Calculated properties

* pristine Ta(110) surface, reaction MoF6 → MoF5* + F* (dissociative adsorption), 1.23 nm² simulation cell: r2SCAN+rVV10 (remark: not checked against measurements; the path was followed in a higher electronic state) reactant adsorption energy (negative if bound) -4.00 eV
* monoclinic Ga₂O₃, cerium-on-gallium substitution, q = +1 defects on Ga(oct) sites at 1E20/cm³, excl. free-carrier scattering, directional avg.: HSE06 (partly with r2SCAN force constants) + T-matrix and Boltzmann transport (remark: the same calculation in r2SCAN missed its lab check on dopants that give free carriers; the defect's scattering is probably a little low) κph at room temperature for a 20 nm phonon-boundary scattering length 4.78 W m-1 K-1, κph at room temperature for a 100 nm phonon-boundary scattering length 6.91 W m-1 K-1, κph at room temperature for a 1000 nm phonon-boundary scattering length 9.72 W m-1 K-1
* amorphous Y2Si2O7, one H2 molecule, at one cell's lowest site, centred 2.57 Å from the nearest atom of the undisturbed glass, closest contact H to O 2.24 Å: rev-vdW-DF2 on r2SCAN+rVV10 geometries (remark: not checked against measurements; a learned potential made the glass) incorporation energy relative to the isolated gas species (negative if bound) -0.05 eV
* amorphous InZnO_x (In/Zn = 1/5), O atom (bonded to 1 In and 3 Zn; to 2 In and 2 Zn without the defect; 1.85 Å from the defect) at interstitial H (charge -1; as a hydroxyl; nearest metals Zn at 2.3 Å, Zn at 2.5 Å, Zn at 2.5 Å, Zn at 2.5 Å and In at 2.8 Å): LAK on r2SCAN geometries (remark: such values missed their lab check; a learned potential made the glass; it may ionize in a larger cell; metals trap two of the electrons, and in HSE06 such forms are almost never as stable as charge +1; includes a lasting rearrangement of the glass) ¹⁷O quadrupolar coupling constant C_Q 2.66 MHz
* wurtzite-type AlN with indium substituted on 16.7% and lanthanum on 16.7% of the cation sites, zero external stress, single Al₃₂In₈La₈N₄₈ SQS cell, concerted ferroelectric switching via layered hexagonal geometry: PBEsol (remark: not checked against measurements) ferroelectric switching barrier 286.8 meV per formula unit, ΔE between final and initial polarization states, E_final − E_initial, with dopants kept on their original sites -0.3 meV per formula unit, half of the polarisation reversal 2P_s along the c-axis 116.7 μC/cm²
* reaction Ta(N(CH3)2)5(NH)* + H* → Ta(N(CH3)2)4(NH)* + HN(CH3)2* on N-terminated ε-TaN(10-11): harmonic transition-state theory on rev-vdW-DF2 (remark: this method missed its lab check on barriers) log10 of the site-normalized forward rate constant in s⁻¹ at unit coverages, 200 °C -5.6, log10 of the site-normalized forward rate constant in s⁻¹ at unit coverages, 300 °C -2.2, log10 of the site-normalized forward rate constant in s⁻¹ at unit coverages, 400 °C 0.2, log10 of the backward rate constant in site⁻¹ s⁻¹ at 300 °C and unit coverages -20.4
* diamond-cubic Ge (space group Fd-3m), Si on Ge's site next to interstitial O, at the measured lattice, charge 0, Cs symmetry, local vibrational mode: the highest of 4, shared by the defect's O and Si: RPBE ω_harm (64-site cell, 1 k-point) 957 1/cm
* zinc-blende GaSb (space group F-43m), erbium-on-gallium substitution, charge q = 0, off-site relaxation of Er, quasi-interstitial beside the vacant site: PBEsol (partly with r2SCAN force constants) + T-matrix (remark: not checked against measurements; from a small supercell, whose images affect the defect strongly; the host's gap nearly or wholly closes in this functional) lowest frequency of resonant phonon scattering, identified from phase shifts, sharp or broad 1.1 THz
* 4H-SiC, defect pair of a phosphorus-on-silicon substitution and a missing carbon atom, h site of Si, k site of C, net magnetization 0 μB in the +3 charge state and 1 μB in the +2 charge state, +2 charge state in a metastable structure: DD-r2SCAN (remark: the pair isn't bound at some charges) triple donor level (2+/3+) above Ev 0.73 eV, triple donor level (2+/3+) below Ec 2.78 eV
* second transition state in the aqueous oxidation of the Si-Si bond of SiH(NH2)2-SiH3 (a cluster model of silicon-rich nitride) by HO2⁻, 3 further explicit waters, etchant at 1 mol/L, multistep oxidation; at this point: Si-O forms, Si-Si breaks and O-O breaks: ωB97M-V/SMD//B3LYP-D4 WBI of the Si–Si bond to the leaving group 0.68, intrinsic atomic orbital (IAO) charge on the Si center 1.25 e, IAO charge q(Si) of the leaving atom 0.27 e
* hydroxylated m-HfO₂(-111) with 2.3 terminal and 2.3 bridging OH per nm², reaction O-H* + Si3H8 → O-SiH2(SiH3)* + SiH4 (first ligand exchange), computational cell spanning 1.31 nm^2: r2SCAN+rVV10 saddle-point distance R(H···Si) of the bond formed in the reaction 2.31 Å, saddle-point distance R(Si···O) of the bond formed in the reaction 1.73 Å, saddle-point distance R(O···H) of the bond broken in the reaction 1.00 Å, Si-Si distance at the transition state (a bond that the reaction breaks) 3.01 Å
* 4H-SiC:V (P63mc, [V] = 1.3×10²¹ cm⁻³, 2.78% of C sites), ordered neutral dopant array, h-type site with 4 silicon neighbours, undoped r2SCAN cell, mirror (m) site symmetry, no spin-orbit coupling: LAK on r2SCAN geometries (remark: not checked against measurements; another form is close in energy, and other methods may prefer it) calculated mean energy of the third-lowest majority-spin impurity band in the gap above the valence band edge 1.58 eV, calculated bottom of the third-lowest majority-spin impurity band in the gap (above the valence band edge) 1.32 eV, calculated top of the third-lowest majority-spin impurity band in the gap (above the valence band edge) 1.72 eV, filling of the third impurity band from the bottom of the gap, majority spin 100 %, share on V of the third-lowest majority-spin impurity band in the gap 69 %, share on V's neighbors of the third-lowest majority-spin impurity band in the gap 9 %
* (0001)-oriented wurtzite Al₀.₆₇Sc₀.₃₃N between shorted (111)-oriented platinum electrodes, 8 cation planes thick, ordered alloy with zigzag chains of the rarer cation, fcc Pt strained to fit the film, abrupt single-domain model, with Al in place of the metal of the electrode's first plane at its top interface, at the bottom electrode: r2SCAN+rVV10 (remark: this method missed its lab check; an electrode reconstructed; includes any change in the interface's bonding) n-type SBH difference between polarization states (away from minus toward the electrode) -0.43 eV, effective interfacial screening length -0.018 Å
* amorphous GeO2, reaction Ge-O + CH3OH → Ge-OCH3 + H-O of one molecule with one Ge-O bond, at one 1.77 Å bond picked for a low product, with the attacked Ge bonded to 4 O, and the leaving O to 2 Ge at an angle of 111° to the bond: PBE0-D3(BJ) on r2SCAN+rVV10 geometries (remark: not checked against measurements; a learned potential made the glass; other bonds change too) reactant complex energy with respect to the isolated molecule and the empty glass -0.80 eV
* 6-layer WSe₂ in the AbA–BcB–CaC–AbA–CaC–AbA stacking order (bottom to top), stacking notation starts at the bottom, capitals mark anions: rev-vdW-DF2 with spin-orbit coupling (remark: not checked against measurements) ΔV (electrostatic potential averaged over atomic sites, layer 2 − layer 1, counted from the bottom) -42.5 mV, ΔV (electrostatic potential averaged over atomic sites, layer 3 − layer 2, counted from the bottom) -52.9 mV, ΔV (electrostatic potential averaged over atomic sites, layer 4 − layer 3, counted from the bottom) -50.8 mV, ΔV (electrostatic potential averaged over atomic sites, layer 5 − layer 4, counted from the bottom) 49.3 mV, ΔV (electrostatic potential averaged over atomic sites, layer 6 − layer 5, counted from the bottom) -60.0 mV
* monoclinic ZrO₂, defect pair of a chlorine-on-oxygen substitution and a hafnium-on-zirconium substitution, charge 0, spin 1/2, on the O site with 3 Zr at a mean 2.09 Å, about C1 symmetry, nucleus: Zr with 7 O at 2.06 to 2.30 Å, 3.3 Å from the atom with the most spin: DD-PBE0 on HSE06 geometries (remark: hardly checked against measurements for such a metal; the orbital term is left out, and may be large; the isotropic part lacks core polarization) b(⁹¹Zr) (axial hf coupling, A∥ = a + 2b) -0.71 MHz